HSE run on (010)-oriented orthorhombic Na2CsF3 surface [Immm, No. 71], 9.1 Å slab finished: surface energy = 0.3 J/m²
r²SCAN run on (100)-oriented tetragonal Sn2AgLa2 surface [P4/mbm, No. 127], 7.6 Å slab finished: surface energy = 0.9 J/m²
r²SCAN+D3(BJ) run on BaAl2Te4 [P4/nbm], (100) surface, 4.2 Å film (remark: doubtful: it includes the strain energy of another functional's geometry) finished: surface energy = 0.3 J/m²
PET-OMat-S (machine-learned potential) run on (11-20)-oriented rhombohedral TlGdSe2 surface [R-3m, No. 166], 6.2 Å slab finished: surface energy = 0.6 J/m²
HSE run on (010)-oriented monoclinic Ga2In3PAs4 surface [Cm, No. 8], 8.3 Å slab finished: surface energy = 0.6 J/m²
mBEEF run on (001)-oriented monoclinic Ag8Pd3 surface [C2/m, No. 12], 9.8 Å slab (remark: doubtful: it includes the strain energy of another functional's geometry) finished: surface energy = 1.1 J/m²
r²SCAN+SOC run on W5Mo7 [C2/m], (100) surface, 6.7 Å film (remark: doubtful: it includes the strain energy of another functional's geometry) finished: surface energy = 3.3 J/m²
SCAN+rVV10 run on (100)-oriented tetragonal Ba4As2O surface [I4mm, No. 107], 12.6 Å slab (remark: doubtful: it includes the strain energy of another functional's geometry) finished: surface energy = 0.7 J/m²
HISS run on (100)-oriented tetragonal SnLaMg surface [P4/nmm, No. 129], 9.2 Å slab (remark: doubtful: it includes the strain energy of another functional's geometry) finished: surface energy = 1.0 J/m²
r²SCAN run on (001)-oriented orthorhombic RhTi surface [Cmcm, No. 63], 8.5 Å slab finished: surface energy = 2.2 J/m²
DFT-LDA run on (101)-oriented tetragonal Sc2O surface [I41/amd, No. 141], 11.9 Å slab (remark: doubtful: it includes the strain energy of another functional's geometry) finished: surface energy = 1.8 J/m²
optPBE-vdW run on La2ReO5 [I4/m], (101) surface, 9.9 Å film (remark: doubtful: it includes the strain energy of another functional's geometry) finished: surface energy = 1.2 J/m²